Computed values

r2SCAN predicts that rhombohedral CaY2Ni2 [#166] has a maximum local magnetic moment of 0.26 μ_B, a Js of 0.00 T, an absolute value of the spin polarization at EF of 0.00 % and an energy of the lowest non-ferromagnetic order relative to the ferromagnetic state of -7.3 meV per magnetic atom.
r2SCAN gives trigonal LiTi2CO2 [#164] a volumetric mass density of 4.31 g/cm³, a formation energy ΔEcp relative to the most competing phases of -14 meV atom⁻¹, a cohesive energy (E_coh) of 6.32 eV atom⁻¹ and a N(EF) of 0.20 per eV per atom.